First-principles data

HSE06 on r2SCAN+rVV10 geometries run on wurtzite ZnO:Sc with 8.33% cation-site substitution and 4.17% of cation sites vacant for charge compensation, stress-free, one Zn42Sc4O48 SQS, homogeneous ferroelectric reversal along the path through the layered-hexagonal nonpolar reference finished: calculated band gap (at the transition state) = 2.99 eV
HSE06 on r2SCAN+rVV10 geometries run on layered hexagonal (held flat) AlN with Zn on 8.33% of the cation sites and Ti on 8.33% of the cation sites, clamped to the wurtzite phase's (0001) plane at -2% biaxial strain, one quasi-random Al40Zn4Ti4N48 cell (remark: this method missed its lab check) finished: calculated band gap (counting any defect levels) = 2.41 eV
HSE06 on r2SCAN+rVV10 geometries run on P21/c monoclinic phase of HfO2 with Ag dopants at 6.25% of cation sites and charge-neutralizing O vacancies at 4.69% of sites, stress-free, Hf30Ag2O61 SQS supercell, one configuration (remark: not checked against measurements) finished: calculated band gap (counting any defect levels) = 3.84 eV
DD-PBE0 on r2SCAN+rVV10 geometries run on rocksalt MgO with 1 Nb_Mg and 3 Li_Mg per 16 f.u., most favourable arrangement found, vanishing stress tensor, Fmm2 (remark: not checked against measurements) finished: calculated band gap = 5.79 eV
r²SCAN run on polar orthorhombic (Pca21) HfO2 with Ti on 12.5% of the cation sites, clamped to the polar phase's (111) plane at 0% biaxial strain, in its own lowest orientation, one quasi-random Hf28Ti4O64 cell (remark: not checked against measurements) finished: calculated band gap (counting any defect levels) = 3.31 eV
r2SCAN+rVV10 run on antipolar orthorhombic (Pbca) HfO2 with La on 6.25% of the cation sites and compensating vacancies on 1.56% of the O sites, clamped to the polar phase's (001) plane at -1% biaxial strain, in its own lowest orientation, one quasi-random Hf30La2O63 cell (remark: not checked against measurements) finished: calculated band gap (counting any defect levels) = 4.11 eV
HSE06 on r2SCAN+rVV10 geometries run on wurtzite MgO alloyed with Zn, 2 Zn for Mg in 16 formula units, one SQS realization, zero-stress geometry, s.g. P2/m (remark: not checked against measurements; the wurtzite cell's phonons weren't tested) finished: calculated band gap = 4.68 eV
HSE06 on r2SCAN+rVV10 geometries run on non-polar orthorhombic (Pbcn) Hf0.5Zr0.5O2 with S on 1.56% of the anion sites, stress-free, Hf16Zr16O63S SQS supercell, one configuration (remark: not checked against measurements) finished: calculated band gap (counting any defect levels) = 5.20 eV
DD-PBE0 on r2SCAN+rVV10 geometries run on CaTiO3/CaHfO3 superlattice (perovskite structure, (110) orientation), sublayers of 1 and 1 cation planes, respectively, stress-free P21/c structure (remark: not checked against measurements) finished: calculated band gap = 5.32 eV
PBEsol run on non-polar orthorhombic (Pbcn) Hf0.5Zr0.5O2 with Sc on 3.12% of the cation sites and F on 1.56% of the anion sites, stress-free, one quasi-random Zr16Hf15ScO63F cell (remark: not checked against measurements) finished: calculated band gap (counting any defect levels) = 4.53 eV
LDA run on polar Pca2₁ phase of HfO2 with 6.25 cat.% Mg and compensating vacancies on 3.12% of O sites, polar-phase (111) in-plane lattice, ε∥ = -2%, this phase in its lowest-energy epitaxial orientation, single quasirandom Hf30Mg2O62 supercell (remark: not checked against measurements) finished: calculated band gap (counting any defect levels) = 3.85 eV
DD-PBE0 on r2SCAN+rVV10 geometries run on anatase TiO2 with 1 Y for Ti and 1 Sb for Ti in 16 formula units, lowest arrangement found, stress-free, space group C2 (remark: not checked against measurements) finished: calculated band gap = 3.66 eV
PBEsol run on polar orthorhombic (Pca21) Hf0.5Zr0.5O2 with Ag on 6.25% of the cation sites and compensating vacancies on 4.69% of the O sites, stress-free, one quasi-random Hf15Zr15Ag2O61 cell (remark: not checked against measurements) finished: calculated band gap (counting any defect levels) = 2.42 eV
HSE06 on r2SCAN+rVV10 geometries run on Nb- and N-doped o-ZrO2 (Pca2₁), Nb on 6.25% of cation sites and N on 3.12% of anion sites, zero stress, single Zr30Nb2O62N2 SQS, homogeneous polarization switching via the tetragonal phase finished: calculated band gap (at the transition state) = 4.61 eV
HSE06 on r2SCAN+rVV10 geometries run on antipolar orthorhombic (Pbca) Hf0.5Zr0.5O2 with La on 6.25% of the cation sites and W on 3.12% of the cation sites, stress-free, one quasi-random Zr15Hf14La2WO64 cell (remark: not checked against measurements) finished: calculated band gap (counting any defect levels) = 3.97 eV
HSE06 on r2SCAN+rVV10 geometries run on polar Pca2₁ phase of HfO2 with 6.25 cat.% Y and compensating vacancies on 1.56% of O sites, (111) film, -2% biaxial strain, one Hf30Y2O63 SQS, lowest-barrier unconstrained switching path found, 32 f.u. finished: calculated band gap (at the transition state) = 4.77 eV
HSE06 on r2SCAN+rVV10 geometries run on Pca2₁ ZrO2:N (3.12% anion-site substitution, 1.56% of O sites vacant for charge compensation), film normal (001), -2% biaxial strain, Zr32O61N2 supercell, collective polarization reversal by polar-spacer layer role swap finished: calculated band gap (at the transition state) = 4.32 eV
LDA run on perovskite BaZrO3 with 1 substitutional Ba_Zr and 1 V_O in 8 formula units, energetically preferred among sampled configurations, mechanically free, P1 structure (remark: not checked against measurements) finished: calculated band gap = 2.93 eV
HSE06 on r2SCAN+rVV10 geometries run on GaSe monolayer supported on a polar α-In2Se3-like In2Te3 monolayer, 2×2/√3×√3 stacking, 30° rotation, mismatch taken up by the polar layer, its sixfold-coordinated side facing GaSe and its dipole pointing away (remark: not checked against measurements) finished: calculated band gap = 1.33 eV
HSE06 on r2SCAN+rVV10 geometries run on polar orthorhombic (Pca21) HfO2 with Y on 12.5% of the cation sites and Mo on 6.25% of the cation sites, zero external stress, single Hf26Y4Mo2O64 SQS cell, lowest-lying free (unconstrained) switching path found, 32-f.u. cell (remark: the saddle is unconfirmed) finished: calculated band gap (at the transition state) = 3.24 eV
r²SCAN run on tetragonal P42/nmc HfO2 with Ho substituting 6.25% of the cation sites and charge-compensating vacancies on 1.56% of the O sites, stress-free, Hf30Ho2O63 SQS supercell, one configuration (remark: not checked against measurements; the tetragonal cell has distorted in this method; 4f levels left out) finished: calculated band gap (counting any defect levels) = 5.00 eV
HSE06 on r2SCAN+rVV10 geometries run on In and Y co-doped wurtzite AlN (12.5% and 12.5% of cation sites, respectively), stress-free, Al36In6Y6N48 SQS supercell, one configuration (remark: this method missed its lab check) finished: calculated band gap (counting any defect levels) = 3.88 eV
HSE06 on r2SCAN+rVV10 geometries run on Li and Si co-doped wurtzite GaN (8.33% and 16.7% of cation sites, respectively), zero external stress, single Ga36Si8Li4N48 SQS cell, lowest-lying free (unconstrained) switching path found, 48-f.u. cell finished: calculated band gap (at the transition state) = 2.23 eV
r2SCAN+rVV10 run on layered hexagonal GaN co-doped with 12.5 cat% Be and 12.5 cat% Ti, held flat, stress-free, Ga36Be6Ti6N48 SQS supercell, one configuration (remark: the same calculation in HSE06 missed its lab check) finished: calculated band gap (counting any defect levels) = 1.52 eV